Calculated properties

| Compound | Space group | Case | Method | Remark | Result |
|---|---|---|---|---|---|
| monoclinic AlO₃V | P2₁/m | for T = 300 K | r2SCAN+U | - | lattice thermal conductivity along the a axis 22 W/(m K); κL along b 32 W/(m K); κL along c 22 W/(m K) |
| Sr2MnS3 | Pnma | at 300 K | DFT (r2SCAN) | - | lattice thermal conductivity along the a axis 1.9 W/(m K); κL along b 3.0 W/(m K); κL along c 1.4 W/(m K) |
| rhombohedral CrMoO₆V₂ | R3 | for T = 300 K | r2SCAN+U | - | lattice contribution to the thermal conductivity 19 W/(m K); κ_lat without phonon-isotope scattering 19 W/(m K); lattice thermal conductivity at a grain size of 100 nm 10 W/(m K); lattice component of thermal diffusivity 6.5 mm²/s; CV/V 2.95 MJ/(m³ K); heat-capacity-weighted anharmonic phonon linewidth as a percentage of frequency 0.89 |
| Gd2HfO5 | Pnma | at 300 K | DFT (r2SCAN) | - | lattice contribution to the thermal conductivity 6.0 W/(m K); κ_lat without phonon-isotope scattering 6.1 W/(m K); lattice thermal conductivity at a grain size of 100 nm 3.5 W/(m K); lattice component of thermal diffusivity 2.7 mm²/s; CV/V 2.27 MJ/(m³ K); heat-capacity-weighted anharmonic phonon linewidth as a percentage of frequency 2.5 |
| Sr5As4 | Cmce | at 300 K | r2SCAN+rVV10 | - | lattice contribution to the thermal conductivity 1.7 W/(m K); κ_lat without phonon-isotope scattering 1.7 W/(m K); lattice thermal conductivity at a grain size of 100 nm 1.3 W/(m K); lattice component of thermal diffusivity 1.2 mm²/s; CV/V 1.36 MJ/(m³ K); heat-capacity-weighted anharmonic phonon linewidth as a percentage of frequency 1.9 |
| monoclinic SSe₂Sr₆Te₃ | C2/m | for T = 600 K | r2SCAN+rVV10 | - | lattice contribution to the thermal conductivity 2.6 W/(m K); κ_lat without phonon-isotope scattering 2.7 W/(m K); lattice thermal conductivity at a grain size of 100 nm 2.0 W/(m K); lattice component of thermal diffusivity 2.1 mm²/s; CV/V 1.25 MJ/(m³ K); heat-capacity-weighted anharmonic phonon linewidth as a percentage of frequency 2.8 |
| GaAlS3 | Cmc21 | at 300 K | r2SCAN+rVV10 | - | lattice contribution to the thermal conductivity 8.6 W/(m K); κ_lat without phonon-isotope scattering 8.7 W/(m K); lattice thermal conductivity at a grain size of 100 nm 5.1 W/(m K); lattice component of thermal diffusivity 4.7 mm²/s; CV/V 1.84 MJ/(m³ K); heat-capacity-weighted anharmonic phonon linewidth as a percentage of frequency 1.7 |
| monoclinic Cr₁₁K₃S₁₈ | C2/m | for T = 300 K | DFT (r2SCAN) | - | lattice thermal conductivity along the a axis 2.9 W/(m K); κL along b 8.9 W/(m K); κL along c 2.4 W/(m K) |
| rhombohedral Fe₂NiO₁₂P₃ | R3̄c | for T = 300 K | r2SCAN+U | metallic, and in good metals electrons carry most of the heat; the lattice part leaves out scattering by electrons, so may be too high | lattice thermal conductivity along the a axis 2.3 W/(m K); κL along b 2.3 W/(m K); κL along c 2.4 W/(m K) |
| wurtsalt ZnZrN2 | P3m1 | at 600 K | DFT (r2SCAN) | - | lattice thermal conductivity along the a axis 4.0 W/(m K); κL along b 4.0 W/(m K); κL along c 3.4 W/(m K) |
| hexagonal BeCrLa₃S₇ | P6₃ | for T = 300 K | DFT (r2SCAN) | - | lattice thermal conductivity along the a axis 1.9 W/(m K); κL along b 1.9 W/(m K); κL along c 3.6 W/(m K) |
| trigonal CAS2 | P3̄c1 | for T = 600 K | DFT (r2SCAN) | - | lattice contribution to the thermal conductivity 4.8 W/(m K); κ_lat without phonon-isotope scattering 4.8 W/(m K); lattice thermal conductivity at a grain size of 100 nm 4.1 W/(m K); lattice component of thermal diffusivity 1.7 mm²/s; CV/V 2.79 MJ/(m³ K); heat-capacity-weighted anharmonic phonon linewidth as a percentage of frequency 2.3 |